First-principles data

InAl2As2Sb [Imm2] by PET-OMAD-S (machine-learned potential) → compression modulus 56 GPa
tetragonal Sn<sub>2</sub>PbBaO<sub>6</sub> [P4/mmm] by DFT (PBE) (remark: doubtful: it includes the strain energy of another functional's geometry) → enthalpy of formation -1.74 eV per atom
tetragonal CaBaF<sub>2</sub>Cl<sub>2</sub> [P4mm], +0.8% strain applied along the [001] axis by DFT-LDA → lowest optical phonon frequency at Γ (imaginary shown as negative) 105.7 cm^-1, one-third of the trace of the high-frequency dielectric tensor 3.227, directionally averaged long-wavelength refractive index 1.796, Δn (n<sub>e</sub> − n<sub>o</sub>) -0.022
rhombohedral ZnEuSe<sub>2</sub> [R-3m] by MACE-MPA-0 (machine-learned potential) → enthalpy of formation -1.16 eV per atom
stannous sulfide, nanosheet by DFT-LDA → directionally averaged hole effective mass (harmonic mean) 0.157 m_0
α-germanium(II) telluride, +1.6% (11-20) biaxial strain, out-of-plane dimension fixed by r2SCAN meta-GGA → energy relative to the unstrained structure 3.030 meV per atom, mean in-plane stress σ<sub>∥</sub> (positive = tensile) 1.206 GPa
tetragonal ZnCdTe<sub>2</sub> [P-4m2] by PET-MAD-S 1.6 (machine-learned potential) → G<sub>VRH</sub> 18.69 GPa, Young's modulus E in the Hill approximation 48.89 GPa, c<sub>11</sub> 70.87 GPa, c<sub>12</sub> 20.21 GPa, c<sub>13</sub> 34.68 GPa, c<sub>33</sub> 60.84 GPa
tetragonal MgCs<sub>2</sub>H<sub>2</sub>F<sub>2</sub> [I4/mmm], +1.5% strain applied along the [001] axis by HSE06@PBE → theoretical VBM–CBM gap 4.90 eV
Pb2TiSnO6 [Pmm2], -1% biaxial strain in the (100) plane by DFT (PBEsol) → directionally averaged hole effective mass (harmonic mean) 0.531 m_0, energy relative to the unstrained structure 2.149 meV per atom, mean in-plane stress σ<sub>∥</sub> (positive = tensile) -2.380 GPa
CsMn2P2 [I4/mmm] by PET-OMat-S (machine-learned potential) → enthalpy of formation -0.50 eV per atom
orthorhombic FeMgB<sub>3</sub>O<sub>7</sub> [Cmme] by r2SCAN meta-GGA → largest local spin magnetic moment μ<sub>spin</sub> 4.150 μ_B
hexagonal VMoCo<sub>2</sub>P<sub>4</sub> [P-6m2], +3% strain applied along the [0001] axis by DFT-LDA → V/N 12.5 Å³/atom